We ran r2SCAN meta-GGA on beta-Ga2O3 (C2/m, monoclinic) (+3% biaxial strain in the (010) plane) and found that its lowest optical phonon at the zone centre (negative if imaginary) is 108.2 cm⁻¹, its mean electronic relative permittivity is 3.863 and its long-wavelength refractive index (mean over directions) is 1.966. In experiments on unstrained Ga2O3 (β, C2/m), the electronic permittivity is 3.57 and the refractive index is 1.95 (at 800 nm, approximate, anisotropy very small). We ran r2SCAN+rVV10 on orthorhombic CrNb2CN2 (Immm, orthorhombic) (+3% biaxial strain in the (010) plane) and found that its density of states within about 0.4 eV of the Fermi level is 0.423 states/eV per atom, its largest spin moment on one atom is 2.506 μB, its energy relative to the unstrained cell is 30.46 meV/atom and its mean in-plane stress, positive in tension is 14.04 GPa. We ran GGA-PBEsol on rhombohedral YB (R-3m, rhombohedral) and found that its volume is 16.6 Å³ per atom. We ran AM05 on rhombohedral Zr3N2 (R-3m, rhombohedral) (at 3 GPa) (remark: doubtful: the average over energy may be far from the value at the Fermi level itself, and can even change the other way) and found that its density of states within about 0.2 eV of the Fermi level is 0.546 states/eV per atom. We ran rev-vdW-DF2 on AlTe (R-3m) (-1.5% biaxial strain in the (0001) plane) and found that its energy relative to the unstrained cell is 3.701 meV/atom and its mean in-plane stress, positive in tension is -1.288 GPa. When tetragonal CuInSe2 (I-42m, tetragonal) is calculated with r2SCAN meta-GGA, the static dielectric constant is 10.2. Experiment gives CuInSe2 (I-42d) a static permittivity of 13.6 (low frequency). When tetragonal Ba2TiTaO6 (P4/mmm, tetragonal) (on the lattice of Ba2ZrTaO6) is calculated with GGA-PBEsol, the density of states within about 0.2 eV of the Fermi level is 0.257 states/eV per atom. We ran r2SCAN+rVV10 on tetragonal ordered Hf2Ge0.5Si0.5 (I422, tetragonal) and found that its formation energy is -0.78 eV per atom. When cubic Ba4Ag (Pm-3m, cubic) is calculated with SevenNet-0 (machine-learned potential), the lowest optical phonon at the zone centre (negative if imaginary) is 23.35 cm⁻¹. When orthorhombic K2PtP2 (Cmcm, orthorhombic) is calculated with PET-OMAD-S (machine-learned potential) (remark: without LO-TO splitting), the highest zone-center phonon is 483 cm⁻¹. We ran Hartree-Fock on orthorhombic InGaTe3 (Cmc21, orthorhombic) (+4.5% uniaxial strain along [100]) and found that its computed band gap is 5.91 eV. We ran SevenNet-0 (machine-learned potential) on ScTiCo4 (F-43m) and found that its bulk modulus is 162 GPa.